{"compound": "BaTiO₃ perovskite", "system": "epitaxial (001) film fully strained on SrVO₃, P4mm phase", "method": "r2SCAN+rVV10", "remark": "not checked against measurements", "effective coordination number of Ti": 4.9, "largest displacement of Ti from its ideal site [Å]": 0.32, "largest displacement of O from its ideal site [Å]": 0.07}
{"compound": "cubic diamond (C)", "system": "interstitial chlorine atom, q = +1", "method": "DFT-HSE06", "remark": "from a small supercell, whose images affect the defect strongly", "distance from Cl to C (the 2 nearest C) [Å]": 1.49, "stretching force constant between Cl and C (the 2 nearest C) [eV/Å²]": 58.9, "distance from Cl to C (the 3rd to 4th nearest C) [Å]": 1.86, "stretching force constant between Cl and C (the 3rd to 4th nearest C) [eV/Å²]": 16.4}
{"compound": "CH2NH adsorbed on Si-terminated ZrSi2(021) (axes c < a < b)", "method": "detailed balance with unit sticking on optB88-vdW//rev-vdW-DF2", "remark": "the same calculation in rev-vdW-DF2 missed its lab check on binding energies", "log10 of the desorption rate constant in s⁻¹ (200 °C)": -1.6, "log10 of the desorption rate constant in s⁻¹ (300 °C)": 1.8, "log10 of the desorption rate constant in s⁻¹ (400 °C)": 4.2}
{"compound": "SiF₃N(CH₃)₂* → SiF₂N(CH₃)₂* + F* on Ni/Si-terminated NiSi(111)", "method": "harmonic transition-state theory on optB88-vdW//rev-vdW-DF2", "remark": "the same calculation in rev-vdW-DF2 missed its lab check on barriers; the saddle is mainly another motion than the bond's breaking", "log10 of the forward rate constant in s⁻¹ (200 °C)": 6.5, "log10 of the forward rate constant in s⁻¹ (300 °C)": 7.4, "log10 of the forward rate constant in s⁻¹ (400 °C)": 8.1, "log10 of the backward rate constant in s⁻¹ (300 °C, per site at unit coverages)": -3.2, "log10 of the reaction probability per collision from the gas (300 °C)": -4.9}
{"compound": "rhombohedral Sb2Te3", "space_group": "R-3m", "system": "Y on Sb's site", "method": "r2SCAN+rVV10", "Bader charge of the Y atom (defect charge 0) [e]": 1.81}
{"compound": "the gas-phase dissociative electron attachment e⁻ + TeCl(OMe) → TeCl + OCH3⁻", "method": "PBE0-D3(BJ)//ωB97X-D3(BJ)", "remark": "not checked against measurements", "thermochemical threshold energy at 0 K [eV]": 0.69}
{"compound": "gaseous Fe", "system": "name: iron atom", "method": "ωB97M-V//ωB97X-D3(BJ)", "remark": "not checked against measurements; a ground state's spin is unsure", "adiabatic ionization energy [eV]": 8.07}
{"compound": "monoclinic HfO₂", "space_group": "P2₁/c, monoclinic", "system": "manganese substituting for hafnium, total magnetization (μB): 4 for q = -1, 5 for q = -2", "method": "HISS", "remark": "such barriers missed their lab check, and real ones can be far lower", "classical capture barrier from the configuration-coordinate curves (electron capture at charge -1) [eV]": 0.38, "Marcus capture barrier (electron capture at charge -1) [eV]": 0.45}
{"compound": "substitutional Ti on the Si site 3.1 Å below the Ni-terminated δ-Ni₂Si(100) surface", "system": "crystal axes b, a, c in order of increasing length", "method": "RPBE on rescaled rev-vdW-DF2 geometries", "remark": "the same calculation in rev-vdW-DF2 missed its lab check on pure metals; the clean slab may be magnetic", "substitution energy (Ti taken from solid Ti, Si returned to solid Si) [eV]": 0.65}
{"compound": "gas-phase DEA reaction SiF(OSiH₃) + e⁻ → Si(OSiH₃)⁻ + F", "method": "PBE0-D3(BJ)//ωB97X-D3(BJ)", "remark": "not checked against measurements", "thermochemical threshold energy at 0 K [eV]": 5.47}
{"compound": "F-terminated amorphous Al₂O₃ (7.2 F nm⁻²)", "system": "surface O atom (bonded to Mo of the adsorbate; 1.6 Å above the adsorbate-free surface's top heavy atom) beside reacted MoF6 (turned into F6MoO (with O from the slab, on Al)), surface coverage 0.90 nm⁻²", "method": "r2SCAN+rVV10", "remark": "one small patch, and a learned potential made the glass; the surface is metastable, as it has a lower form; other products may be lower", "bond length O-Mo (to the adsorbate) [Å]": 1.64}
{"compound": "otherwise clean Si(001)-2×1", "system": "reaction Ga(CH3)2* → GaCH3* + CH3* (decomposition of an adsorbed fragment; the group's CH3 moves to a surface Si atom that is three or more bonds from its site, and its Ga atom bonds to a surface Si atom that is two bonds from its site) at the two atoms of one dimer (Si-Ga(CH3)2 and Si-CH3), 2.36 nm² cell", "method": "r2SCAN+rVV10", "zero-point correction to the activation barrier [eV]": -0.01}
{"compound": "interstitial N₂ molecule in InGaZnO₄ (amorphous, low density, 5.53 g/cm³)", "system": "Fermi energy at the conduction band edge, relative to gaseous N₂", "method": "DFT-HSE06", "remark": "a learned potential made the glass; not checked against measurements; without dispersion", "standard deviation over sites beside voids of the formation energy (charge 0) [eV]": 0.43}
{"compound": "gas-phase reaction AsH2(OtBu) → AsH2(OH) + Me2C=CH2", "method": "transition-state theory on ωB97M(2)//PBE0-D3(BJ)", "remark": "not checked against measurements", "log10 of the high-pressure rate constant in s⁻¹ (200 °C)": -12.0, "log10 of the high-pressure rate constant in s⁻¹ (300 °C)": -7.4, "log10 of the high-pressure rate constant in s⁻¹ (400 °C)": -4.2}
{"compound": "rhombohedral InGaZnO₄ (R3m) with Ta substituting for 11.1% of the In (1.4×10²¹ dopants per cm³)", "system": "periodically doped crystal, Ga and Zn segregated by layer, neutral dopants, cell held at the pristine r2SCAN size and shape, no spin-orbit interaction", "method": "DFT-r2SCAN", "remark": "not checked against measurements; its carriers are neither clearly free nor bound", "shift of the valence band edge on doping (aligned at the host's cores) [eV]": 0.025, "spectral weight kept by the valence band edge [%]": 98, "share of the valence band edge on Ta [%]": 0.1, "shift of the conduction band edge on doping (aligned at the host's cores) [eV]": -0.020, "spectral weight kept by the conduction band edge [%]": 98, "share of the conduction band edge on Ta [%]": 1.7}
{"compound": "an O vacancy near the interface of SiO2 on the polar faces of GaN", "system": "4.8 Å into the amorphous SiO2 from interface 2, the N face, (000-1), of GaN against SiO2, at a site bonded to 2 Si", "method": "HISS", "remark": "one site in one model; a metastable level in HSE06; a nearby site is lower; a lower state of another sort isn't counted; the same calculation in HSE06 missed its lab check", "transition level above valence band of GaN (+2/+1) [eV]": 1.84}
{"compound": "gaseous NClBr2⁺", "system": "doublet, cation of: dibromochloroamine", "method": "ωB97X-D3(BJ)", "Hirshfeld charge on the N atom [e]": 0.00, "Hirshfeld charge on the Cl atom [e]": 0.28, "Hirshfeld charge on each Br atom [e]": 0.36, "Hirshfeld spin population on the N atom": 0.50, "Hirshfeld spin population on the Cl atom": 0.18, "Hirshfeld spin population on each Br atom": 0.16}
{"compound": "h-BN-like Al₀.₇₅Sc₀.₂₅N with 12.5% Ti and 4.17% compensating vacancies on the cation sublattice, constrained to be planar", "system": "relaxed lattice parameters and positions (zero stress), one Al₂₈Sc₁₂Ti₆N₄₈ SQS, no configurational averaging", "method": "DFT-r2SCAN", "remark": "not checked against measurements", "energy relative to the wurtzite phase [meV per formula unit]": 36.7}
{"compound": "extra aluminum atom in compacted amorphous SiO₂", "system": "charge state q = +2, electron chemical potential at midgap, average over the cells' most stable sites", "method": "DFT-r2SCAN", "remark": "not checked against measurements; the glass is a bond-switching model", "solution energy (against bulk Al) [eV]": 2.34, "solution energy (against a free Al atom) [eV]": -1.25}
{"compound": "the reaction Rh(acac)(cod)* → Rh(cyclo[CH2CH2CHCHCH2CHCHCH])(acac)* + H* on Rh(111) precovered with 10.2 H per nm²", "system": "1.57 nm² cell, acac: acetylacetonate, cod: 1,5-cyclooctadiene", "method": "RPBE//rev-vdW-DF2", "remark": "the reactant is unbound in this method, so this means little", "activation barrier from the adsorbed reactant [eV]": 1.27}
{"compound": "non-crystalline In–Ga–Zn oxide with [In]:[Ga]:[Zn] = 1:3:6", "system": "Zn atom (bonded to 4 O; 3.19 Å from the defect) at interstitial H (charge +1; as a hydroxyl; nearest metals Zn at 2.5 Å, In at 2.5 Å, Zn at 2.8 Å, In at 2.8 Å and Zn at 2.8 Å)", "method": "DFT-r2SCAN", "remark": "not checked against measurements; a learned potential made the glass; without the cell's charged background, about 0.2 eV higher per unit of positive charge; with the core hole its sign may differ", "initial-state Zn 1s binding-energy shift (relative to its element's mean in the defect-free film) [eV]": -0.25, "initial-state Zn 1s binding-energy shift (relative to the same atom without the defect) [eV]": 0.15}
{"compound": "non-crystalline In–Ga–Zn oxide with [In]:[Ga]:[Zn] = 1:3:2", "system": "In atom (neighbours O at 2.13, 2.16, 2.17 and 2.17 Å; nearest metal Ga at 3.03 Å; 2.0 Å from the defect) with the most spin in its sphere at an O vacancy (charge +1; the missing O was bonded to 2 In and 2 Zn; nearest metals In at 2.0 Å, Zn at 2.1 Å, Zn at 2.3 Å, In at 2.8 Å and Zn at 3.2 Å)", "method": "DFT-r2SCAN", "remark": "not checked against measurements; a learned potential made the glass; this method's Ga and In couplings were 30 to 70% too small in two measured radicals; the isotropic part lacks core polarization; this form is never the stable one in HSE06", "isotropic ¹¹⁵In hyperfine coupling [MHz]": 3622, "principal ¹¹⁵In hyperfine value (smallest in size) [MHz]": 3548, "principal ¹¹⁵In hyperfine value (middle in size) [MHz]": 3549, "principal ¹¹⁵In hyperfine value (largest in size) [MHz]": 3768}
{"compound": "a-Si₃N₄ slab terminated by NH₂ (4.3 nm⁻²) and NH (4.3 nm⁻²)", "system": "reaction N-H* + SiH3(nBu) → N-SiH2(nBu)* + H2 (SiH3(nBu) = butylsilane), supercell area 1.16 nm², p_gas = 10 Pa", "method": "transition-state theory on ωB97M-V//r2SCAN+rVV10", "remark": "not checked against measurements; its edge-sharing tetrahedra may be unusually reactive; one patch of a glass that a learned potential made; the slab has a lower form", "log10 of the rate constant of desorption of the gaseous product in s⁻¹ (250 °C)": 12.8}
{"compound": "H₃PO₄-mediated Si–N bond cleavage in the Si(NH₂)₂F-NHSiH₃ cluster model of SiN_x in water", "system": "explicit solvation by 6 further H2O, 1 mol dm⁻³ etchant, by an associative mechanism", "method": "LC-ωPBE-D3(BJ)/SMD//B3LYP-D4", "remark": "this method missed its lab check; in ωB97M-V/SMD it lies below a neighboring minimum, so is no barrier from that side", "Gibbs energy of the fifth transition state relative to the separated reactants (H transfer, 25 °C) [kJ/mol]": -90.4}